Simulation summary

| crystal | symmetry | system | method | remark | surface energy [J/m²] |
|---|---|---|---|---|---|
| LaNb2Al4 intermetallic | I4/mmm, no. 139 | (100) surface plane, 3.5-Å-thick slab | HSE03 | doubtful: it includes the strain energy of another functional's geometry | 1.79 |
| magnesium lanthanum iridium silicide (MgLaIrSi2) | I-4m2, no. 119 | (100) surface plane, 6.2-Å-thick slab | vdW-DF2 | doubtful: it includes the strain energy of another functional's geometry | 1.25 |
| lanthanum cobalt germanide (LaCoGe2) | Cmcm, no. 63 | (001) surface plane, 12.6-Å-thick slab | PET-OMat-S (machine-learned potential) | - | 1.04 |
| silver aluminum sulfide (AgAlS2) | R-3m, no. 166 | (11-20) surface plane, 12.3-Å-thick slab | r2SCAN | - | 0.53 |
| magnesium cadmium zinc selenide (Mg2CdZn2Se5) | R3m, no. 160 | (11-20) surface plane, 6.2-Å-thick slab | HSE06 | - | 0.41 |
| SrY2Ni4Ga2 intermetallic | C2/m, no. 12 | (010) surface plane, 4.1-Å-thick slab | HSE06 | doubtful: it includes the strain energy of another functional's geometry | 1.26 |
| francium copper oxide (FrCuO2) | Cmcm, no. 63 | (100) surface plane, 13.7-Å-thick slab | r2SCAN+D4 | - | 0.28 |
| AgBi2FO3 (010) surface | P21/m, no. 11 | 3.5-Å-thick slab | HSEsol+SOC | doubtful: it includes the strain energy of another functional's geometry | 0.24 |
| Ge2MoSi4Ta2 (001) surface | C2, no. 5 | 13.2-Å-thick slab | HISS+SOC | doubtful: it includes the strain energy of another functional's geometry | 2.23 |
| francium zinc arsenide (FrZnAs) | P-6m2, no. 187 | (11-20) surface plane, 4.2-Å-thick slab | HSE06 | - | 0.23 |
| Hf5N4 | I4/m | (100) surface, 7.1 Å film | BEEF-vdW | doubtful: it includes the strain energy of another functional's geometry | 2.20 |
| As2BGa2Sb (100) surface | Imm2, no. 44 | 9.7-Å-thick slab | r2SCAN | - | 0.74 |
| rhodium gallium oxide (RhGaO4) | I41md, no. 109 | (110) surface plane, 11.2-Å-thick slab | HSE06 | doubtful: it includes the strain energy of another functional's geometry | 1.30 |
| NiIn2 | Fddd | (010) surface, 9.4 Å film | MACE-MPA-0 (machine-learned potential) | - | 0.68 |
| La2AgCu intermetallic | Pmn21, no. 31 | (100) surface plane, 4.7-Å-thick slab | SevenNet-0 (machine-learned potential) | - | 0.64 |
| BaAu2GaAl intermetallic | P4/nmm, no. 129 | (100) surface plane, 9.2-Å-thick slab | HSE06 | doubtful: it includes the strain energy of another functional's geometry | 0.74 |
| NbRh intermetallic | P4/mmm, no. 123 | (101) surface plane, 9.1-Å-thick slab | TM | doubtful: it includes the strain energy of another functional's geometry | 2.70 |
| SrAgCu2 intermetallic | R3m, no. 160 | (11-20) surface plane, 8.6-Å-thick slab | LDA | doubtful: it includes the strain energy of another functional's geometry | 1.26 |
| Ta3Pd intermetallic | Cmmm, no. 65 | (010) surface plane, 11.0-Å-thick slab | HSE06 | doubtful: it includes the strain energy of another functional's geometry | 2.47 |
| titanium niobium nitride (Ti2Nb3N5) | C2/m, no. 12 | (010) surface plane, 8.6-Å-thick slab | PET-MAD-S 1.6 (machine-learned potential) | - | 1.01 |
| niobium tungsten titanium oxide (Nb2WTiO8) | Cmmm, no. 65 | (010) surface plane, 3.4-Å-thick slab | PET-OMat-S (machine-learned potential) | - | 0.85 |
| Au2PRbSe4 (010) surface | I222, no. 23 | 12.0-Å-thick slab | r2SCAN | - | 0.11 |
| iron boride (Fe2B) | I4/mcm, no. 140 | (100) surface plane, 7.5-Å-thick slab | PBEsol | - | 3.75 |
| lutetium bismuth oxide (LuBiO3) | Pnma, no. 62 | (100) surface plane, 12.2-Å-thick slab | r2SCAN+D3(BJ) | - | 1.17 |
| calcium zinc germanide (Ca2Zn3Ge) | Pmc21, no. 26 | (110) surface plane, 7.6-Å-thick slab | r2SCAN | - | 1.17 |
| Pb4S2Se3Sn (010) surface | Cm, no. 8 | 4.2-Å-thick slab | PBEsol | - | 0.25 |
| NaLaSe2 | R-3m | (10-10) surface, 12.5 Å film | MACE-MPA-0 (machine-learned potential) | - | 0.80 |
| silver indium sulfide (AgInS2) | Pmn21, no. 31 | (100) surface plane, 8.2-Å-thick slab | r2SCAN+D4 | - | 0.41 |
| Ni3Sn intermetallic | Pmmn, no. 59 | (001) surface plane, 13.5-Å-thick slab | r2SCAN | - | 1.44 |
| TaPt2Pd intermetallic | Pmmn, no. 59 | (001) surface plane, 14.5-Å-thick slab | r2SCAN | - | 1.92 |
| scandium indium oxide (ScInO) | R-3m, no. 166 | (11-20) surface plane, 10.3-Å-thick slab | r2SCAN+D3(BJ) | - | 1.13 |
| Y2Ni2Ga | Immm | (100) surface, 6.2 Å film | HSE12s | doubtful: it includes the strain energy of another functional's geometry | 1.42 |